Calculated properties

- substitutional N at the O site in a-InGaZnO with In:Ga:Zn = 4:2:3, In–O bond distances of 2.05, 2.10 and 2.11 Å at this oxygen site before the defect is introduced: HSE06 hybrid DFT (remark: a learned potential made the glass; not checked against measurements, and a related check on crystals missed; one site in one model) (+1/-1) transition level above the valence band 1.74 eV
- O vacancy near the monoclinic-HfO2(001)/amorphous-SiO2 interface, 1.5 Å into the monoclinic HfO2 from interface 1, total charge 0, reaction: the O vacancy + H2 → 2 H on its cations: RPBE (remark: one path at one site in one model; the H2 is bound to the site; the start was held apart, and is no minimum; a doubtful saddle; no saddle lies above both ends; not checked against measurements) Ea,fwd 0.00 eV
- antipolar orthorhombic HfO2 (space group Pbca) in which zirconium substitutes for 75% of the cations by filling consecutive cation layers one at a time (layers normal to b of the polar phase), variable-cell relaxation to zero stress, Zr24Hf8O64 supercell: r2SCAN+rVV10 computed energy band gap (counting any defect levels) 4.45 eV
- single F-for-Ta substitution 0.9 Å deep in the N-terminated ε-TaN(10-11) slab, F shifts off the site during geometry optimization: r2SCAN+rVV10 on rescaled rev-vdW-DF2 geometries (remark: the same calculation in rev-vdW-DF2 missed its lab check on pure metals; metastable, as the impurity lies over 1 eV lower away from the site) substitution energy ΔE_sub (F source: HF gas minus 0.5 H2, Ta sink: solid Ta) 1.63 eV, segregation energy E_seg with respect to the same type of site at a depth of 3.3 Å (negative if this site is favoured) -2.73 eV
- acid dissociation equilibrium [Fe(C3H4N2)(H2O)5]³⁺ ⇌ [Fe(C3H4N2)(OH)(H2O)4]²⁺ + H⁺ in water, ligand, in any protonation state: imidazole: r2SCAN-D4/SMD//B3LYP-D4 with 12 explicit outer waters (remark: the same calculation in ωB97M-V/SMD missed its lab check; the method's mean absolute error on like measurements is 2.6 log units; a structure keeps a stray imaginary mode) −log₁₀ Ka (T = 25 °C) -0.4
- stepped Ir(211) with one Ir atom at a depth of 0.7 Å replaced by Mo: r2SCAN+rVV10 on rescaled rev-vdW-DF2 geometries (remark: the same calculation in rev-vdW-DF2 missed its lab check on pure metals) Mo_Ir defect formation energy with chemical potentials from solid Mo and solid Ir -1.01 eV, segregation energy E_seg with respect to the same type of site at a depth of 4.6 Å (negative if this site is favoured) 0.13 eV
- non-crystalline InGaZnO4, O atom (bonded to 1 Ga and 3 Zn; 3.26 Å from the defect) at an O vacancy holding one H (charge -1; as H on metal; the missing O was bonded to 3 In and 1 Zn; nearest metals In at 2.1 Å, Zn at 2.3 Å, In at 2.5 Å, In at 2.8 Å and Ga at 3.0 Å): r2SCAN meta-GGA (remark: such values missed their lab check; a learned potential made the glass; it may ionize in a larger cell; metals trap two of the electrons, and in HSE06 such forms are almost never as stable as charge +1; includes a lasting rearrangement of the glass) C_Q(¹⁷O) 3.14 MHz, quadrupolar asymmetry parameter ηQ 0.60
- the reaction Ni(CH2CHCH2)* + H* → Ni* + CH3CHCH2* on Si-terminated NiSi2(111): r2SCAN+rVV10//rev-vdW-DF2 (remark: this method puts whole depositions too far uphill) energy of reaction with all species adsorbed separately 0.24 eV